DFT results

crystal  symmetry  system  theory  remark  result
Ni3ZnO4  Pm-3m, No. 221  temperature: 300  Boltzmann equation in r²SCAN+U  without scattering by spins  average κ_lat (r2SCAN+U, 300 K) 28.8 W/(m K); smallest principal value of the lattice thermal conductivity tensor at 300 K from the Boltzmann transport equation with r²SCAN+U 28.77 W/(m K); r2SCAN+U Boltzmann-transport phonon thermal conductivity anisotropy factor (highest/lowest direction) at T = 300 K 1.00
ScYO2Se  P3m1, No. 156  temperature: 300  DFT-HSE06  -  lattice thermal conductivity along the most conductive direction at 300 K from the Boltzmann transport equation with HSE06 6.66 W/(m K); isotropic average of κ_l at 300 K in the absence of isotopic disorder (HSE06 Boltzmann transport calculation) 6.62 W/(m K); proportion of heat-carrying phonon scattering due to 4-phonon interactions at 300 K (Peierls-Boltzmann equation, HSE06 hybrid functional) 5.7 %; κ-weighted median phonon MFP (HSE06, BTE, 300 K) 23.2 nm; a-axis lattice thermal conductivity at 300 K (BTE, HSE06) 6.43 W/(m K); lattice contribution to the thermal conductivity along b at 300 K (Boltzmann transport, HSE06 hybrid functional) 6.43 W/(m K)